Simulation summary

r²SCAN run on NbVO5 (Pnma), (101) surface plane, terminated by a half layer of O over Nb, from the bulk band edges finished: ionization potential = 8.8 eV